[r²SCAN] 2H-AlN, B–Si complex (B_Al–Si_Al), charge -1, C1 symmetry, local vibrational mode: the highest of 4, mainly a stretch of N-Si: isotope shift of the harmonic wavenumber (³⁰Si in place of ²⁸Si at the defect's Si) = -6.8 cm-1, isotope shift of the harmonic wavenumber (¹⁵N in place of ¹⁴N at an N 1.69 Å from the defect's Si) = -22.2 cm-1
[r²SCAN] ZB InP, Si–vacancy complex (Si_In–Vac_In), charge -1, C1 symmetry, local vibrational mode: the 2nd highest of 7 (remark: a nearby empty level may soften the modes too much): isotope shift of the harmonic wavenumber (³⁰Si in place of ²⁸Si at the defect's Si) = -7.4 cm-1
[r²SCAN] zincblende SiGe, C–vacancy complex (C_Si–Vac_Si), an ordered alloy, charge +1, Cs symmetry, local vibrational mode: the 3rd highest of 3 (remark: the cell may be too small; may depend on the cell's size and k-points): isotope shift of the harmonic wavenumber (¹³C in place of ¹²C at the defect's C) = -17.2 cm-1
[r²SCAN] cubic Y2O3 [No. 206], F–Si complex (F_O–Si_Y), charge -2, C1 symmetry, local vibrational mode: the highest of 2 found about its light atoms, mainly a stretch of O-Si (remark: its lab check passed, but had no case like this; the structure may be metastable in r2SCAN): isotope shift of the harmonic wavenumber (³⁰Si in place of ²⁸Si at the defect's Si) = -3.8 cm-1
[r²SCAN] wurtzite GaN, Fe–Si complex (Fe_Ga–Si_Ga), charge 0, C1 symmetry, local vibrational mode: the 5th highest of 8, mostly of atoms other than the defect's Si, in a phonon gap (remark: its lab check passed, but had no case like this): isotope shift of the harmonic wavenumber (³⁰Si in place of ²⁸Si at the defect's Si) = -0.7 cm-1, isotope shift of the harmonic wavenumber (¹⁵N in place of ¹⁴N at an N 1.74 Å from the defect's Si) = -9.1 cm-1
[r²SCAN] corundum (Al2O3), C–Ga complex (C_Al–Ga_Al), charge +3, C1 symmetry, local vibrational mode: the 2nd highest of 3 (remark: its lab check passed, but had no case like this): isotope shift of the harmonic wavenumber (¹³C in place of ¹²C at the defect's C) = -40.2 cm-1
[r²SCAN] c-In2O3, N–N complex (N_O–N_O), charge +3, C2 symmetry, local vibrational mode: the only one, mainly a stretch of N-N (remark: its lab check passed, but had no case like this): isotope shift of the harmonic wavenumber (¹⁵N in place of ¹⁴N at both of the defect's N) = -61.7 cm-1
[r²SCAN] ZB GaAs, B–Cu complex (B_Ga–Cu_Ga), charge -1, Cs symmetry, local vibrational mode: the highest of 3 (remark: a nearby empty level may soften the modes too much): isotope shift of the harmonic wavenumber (¹⁰B in place of ¹¹B at the defect's B) = 23.5 cm-1
[r²SCAN] B4 ZnO, Ag–Si complex (Ag_Zn–Si_Zn), charge +2, C1 symmetry, local vibrational mode: the 2nd highest of 4 (remark: its lab check passed, but had no case like this): isotope shift of the harmonic wavenumber (³⁰Si in place of ²⁸Si at the defect's Si) = -12.0 cm-1, isotope shift of the harmonic wavenumber (¹⁸O in place of ¹⁶O at an O 1.67 Å from the defect's Si) = -14.3 cm-1
[r²SCAN] periclase (MgO), B–Li complex (B_Mg–Li_Mg), charge 0, Cs symmetry, local vibrational mode: the 3rd highest of 4, mostly of atoms other than the defect's B and Li (remark: its lab check passed, but had no case like this): isotope shift of the harmonic wavenumber (¹⁰B in place of ¹¹B at the defect's B) = 2.1 cm-1
[r²SCAN] 4H-SiC [P63mc], Mg on Si's site next to interstitial F, 4H polytype, charge -1, C1 but nearly Cs symmetry, local vibrational mode: the 5th highest of 6 found about its light atoms, mostly of atoms other than the defect's F and Mg, in a phonon gap (remark: its lab check passed, but had no case like this; the structure changed as it relaxed; further local modes may be missing): isotope shift of the harmonic wavenumber (²⁶Mg in place of ²⁴Mg at the defect's Mg) = -2.4 cm-1, isotope shift of the harmonic wavenumber (¹³C in place of ¹²C at a C 2.03 Å from the defect's Mg) = -6.9 cm-1
[r²SCAN] zincblende AlAs [No. 216], O–H complex (O_As–H_i), charge +2, Cs symmetry, local vibrational mode: the 5th highest of 7: isotope shift of the harmonic wavenumber (D in place of the defect's H) = -9.3 cm-1, harmonic H/D wavenumber ratio (D in place of the defect's H) = 1.022, isotope shift of the harmonic wavenumber (¹⁸O in place of ¹⁶O at the defect's O) = -6.0 cm-1